Calculated properties

When Hg4SnSe2Te3 [Imm2] is calculated with r²SCAN, the electronic density of states near the Fermi level (within about 0.2 eV) is 0.265 states/eV per atom. We ran r²SCAN on monoclinic MgZn3Hf4N8 [C2, No. 5] and found that its CBM effective mass is 0.65 m_0.